DFT results

BaO$_{4}$Ra$_{3}$ (space group No. 65) by HISS+SOC => isotropic aggregate V$_{S}$ 2.088 km/s, Debye temperature (elastic) 245.9 K
Al$_{3}$C$_{2}$NTi$_{6}$ (space group No. 8) by MACE-MPA-0 (machine-learned potential) => isotropic aggregate V$_{S}$ 4.702 km/s, Debye temperature (elastic) 649.4 K